Calculated properties

PtSi (platinum silicide) [Pnma] (isostructural with MnP, axes chosen so that b < a < c, pulled parallel to [010], only the axial stress nonzero) was studied in r²SCAN (remark: in r2SCAN the structure is unstable, or nearly so, even before it's strained), where its length of the most stretched Pt–Si bond at 12.5% tensile strain equals 2.839 Å, its length of the most stretched Pt–Si bond at 15% tensile strain equals 2.902 Å, its length of the most stretched Pt–Si bond at 16.2% tensile strain equals 2.936 Å and its length of the most stretched Pt–Si bond at 17.5% tensile strain equals 2.996 Å.